Crystal, Symmetry, Method, Result
Hf₂CN₄, #164, r²SCAN, elastic constant (C11) 236 GPa; elastic constant (C12) 166 GPa; elastic constant (C13) 117 GPa; elastic constant (C33) 345 GPa; elastic constant (C44) 14.1 GPa; elastic constant (C14) -2.7 GPa
Ag₅Mg₄Sr, #123, r²SCAN, calculated band gap 0.00 eV
LiTa4O8, Cm, r²SCAN, states at the Fermi level 0.13 per eV per atom
Cu₅YBa₂S₆, #12, r²SCAN, mean Bader basin volume (Ba) 25.4 Å³; mean Bader basin volume (Y) 14.2 Å³; mean Bader basin volume (Cu) 13.2 Å³; mean Bader basin volume (S) 25.2 Å³
Ra2La(CO3)3F, P21/m, r²SCAN, calculated band gap 4.73 eV
Cs3Tl2MgBr9, P-3m1, r2SCAN+rVV10, nearest neighbours (Mg–Br) 2.66 Å; nearest neighbours (Tl–Br) 2.83 Å; nearest neighbours (Cs–Br) 3.90 Å
AgZr₄N₂, #63, r²SCAN, interband ε2 (3 eV) 11; interband ε2 (5 eV) 7.7
Na5MnI8, Cmmm, HSE, sizes of the largest moments within atomic spheres (Mn) 4.32 μB
C₂₀H₃₉N₅O₇, #1, r2SCAN+rVV10 shifted to the HSE06 gap, onset of direct absorption at 1 per μm 5.96 eV; calculated onset above band gap 0.04 eV; onset of direct absorption at 10 per μm 6.16 eV; direct absorption at 589 nm 0.00 per μm; efficiency of an ideal solar cell 0.5 μm thick by direct absorption 0.0 %
NpBr₂F, #160, HSE, calculated least direct gap 3.37 eV
GaAu₅Ca₆, #71, r²SCAN, bulk modulus 54 GPa
Pb₂EuCa, #123, r²SCAN, mean Bader basin volume (Ca) 16.0 Å³; mean Bader basin volume (Eu) 22.8 Å³; mean Bader basin volume (Pb) 41.4 Å³
Ca₅Sr₃, #65, r²SCAN, mean Bader charge (Sr) 0.79 e; mean Bader charge (Ca) -0.48 e
Rh₃V₂, #71, r²SCAN, nearest neighbours (V–Rh) 2.55 Å
K2RuO2F4, C2/m, r²SCAN, nearest neighbours (Ru–O) 1.71 Å; nearest neighbours (Ru–F) 1.98 Å; nearest neighbours (K–F) 2.82 Å
OsHgBaO₆, #5, r²SCAN, formation energy -1.38 eV per atom
HfZrBiSb, P-3m1, r2SCAN+rVV10, plasma frequency 2.29 eV; rms Fermi velocity 3.77 ×10⁵ m/s; resistivity times mean free path 37.8 ×10⁻¹⁶ Ω m²; lowest plasma frequency 1.82 eV; highest plasma frequency 2.49 eV; resistivity times mean free path along best axis 32.8 ×10⁻¹⁶ Ω m²
Pt₂Ni, #71, r²SCAN, "sizes of spin moments (with spin-orbit coupling, Ni) 0.95 μB; sizes of spin moments (with spin-orbit coupling, Pt) 0.37 μB; net spin moment (with spin-orbit coupling) 1.60 μB per formula unit"
ZrBa₂Se₄, #139, r2SCAN+rVV10 shifted to the HSE06 gap, refractive index at 589 nm (across c) 3.33; refractive index at 589 nm (along c) 3.41
Y₇LaO₁₂, #15, r²SCAN, hole mass (along c) 2.9 m_e; hole mass (along b) 5.3 m_e; hole mass (normal to the bc plane) 6.1 m_e
C₂₆H₂₆N₂S₄, #1, r2SCAN+rVV10, "electrons per atom (filled shells, C 2p) 2.8; band centre from the valence band top (filled shells, C 2p) -6.25 eV; electrons per atom (filled shells, H 1s) 0.7; band centre from the valence band top (filled shells, H 1s) -6.73 eV; electrons per atom (filled shells, N 2p) 3.4; band centre from the valence band top (filled shells, N 2p) -4.95 eV"
RhY₅Te₄, #139, r2SCAN+rVV10, field gradient Vzz (Rh) 30.9 ×10²¹ V/m²; field gradient's asymmetry (Rh) 0.00
Mg₈LaSr₃, #160, r²SCAN, interband ε2 (0.5 eV) 98; interband ε2 (0.75 eV) 75; interband ε2 (1 eV) 42; interband ε2 (1.25 eV) 23; interband ε2 (1.5 eV) 15; interband ε2 (2 eV) 8.0
Sn₃Pt₄PdLa₂, #115, r²SCAN, states at the Fermi level 0.60 per eV per atom